Simulation summary

hexagonal cadmium(II) telluride
functional: GGA-PBEsol
remark: doubtful
one-third of the trace of the high-frequency dielectric tensor: 8.946
n∞ (orientational average): 2.991
observed: CdTe (cubic, F-43m): electronic permittivity 7.2; CdTe (zincblende, F-43m): refractive index 2.7 (298 K)